| Compound | Space group | System | Functional | Average volume per atom [Å3/atom] |
|---|---|---|---|---|
| Fe2 Mn1 Ni1 | P4/mmm | (001) biaxial strain, ε = -0.8% | MACE-MPA-0 (machine-learned potential) | 11.1 |